Calculated properties

formula	space group	system	observed	method	remark	result
C$_{2}$F$_{6}$Se	#11	-	-	HSE06+D3	doubtful: two programs disagree under rev-vdW-DF2	a-axis lattice constant 5.859 Å; unit-cell parameter b 7.829 Å; lattice parameter c 5.966 Å
NbSe$_{2}$	#194	under biaxial strain of -2% in the (0001) plane	unstrained NbSe2 (2H, P63/mmc): density 6.3 g/cm³; unstrained NbSe2 (4H, P63/mmc): a = 3.44, c = 25.24 Å (phase reported at Nb excess x 0.05-0.17)	r2SCAN+D3(BJ)	-	a-axis lattice constant 3.400 Å; lattice parameter c 25.18 Å; crystallographic density D$_{x}$ 6.610 g/cm^3; avg. NN distance r$_{NN}$ 2.583 Å; shortest Se nearest-neighbour distance 2.582 Å; d$_{max}$ from Se to its first coordination shell 2.585 Å
ZnAuPt$_{2}$Ba$_{4}$	#187	under biaxial strain of +0.8% in the (11$\bar{2}$0) plane	-	DFT (r2SCAN)	-	a-axis lattice constant 4.687 Å; lattice parameter c 16.89 Å; crystallographic density D$_{x}$ 6.257 g/cm^3; avg. NN distance r$_{NN}$ 3.018 Å; shortest Au nearest-neighbour distance 2.695 Å; d$_{max}$ from Au to its first coordination shell 2.696 Å
Ti$_{2}$AgLi$_{3}$Cs$_{4}$Te$_{8}$	#5	under biaxial strain of +1% in the (001) plane	-	DFT (r2SCAN)	-	a-axis lattice constant 13.36 Å; unit-cell parameter b 13.53 Å; lattice parameter c 8.190 Å; crystallographic density D$_{x}$ 4.365 g/cm^3; avg. NN distance r$_{NN}$ 2.948 Å; shortest Te nearest-neighbour distance 2.621 Å
Ir$_{2}$SrBa$_{3}$O$_{9}$	#164	-	-	DFT (r2SCAN)	-	a-axis lattice constant 5.804 Å; lattice parameter c 8.117 Å; crystallographic density D$_{x}$ 7.208 g/cm^3; avg. NN distance r$_{NN}$ 2.155 Å
CoNiCu	P3m1	-	-	DFT (PBEsol)	-	a-axis lattice constant 2.462 Å; lattice parameter c 6.100 Å; crystallographic density D$_{x}$ 9.393 g/cm^3; avg. NN distance r$_{NN}$ 2.434 Å
Cd5HgS3TeSe2	Cm	-	-	hybrid DFT (HSE06)	-	a-axis lattice constant 15.92 Å; unit-cell parameter b 4.316 Å; lattice parameter c 10.26 Å; crystallographic density D$_{x}$ 5.596 g/cm^3; avg. NN distance r$_{NN}$ 2.599 Å; angle between the a and c axes of the conventional cell 105.5 degrees
Rh2CoAl4	P4/mmm	-	-	DFT (r2SCAN)	-	a-axis lattice constant 4.148 Å; lattice parameter c 5.721 Å; crystallographic density D$_{x}$ 6.286 g/cm^3; avg. NN distance r$_{NN}$ 2.515 Å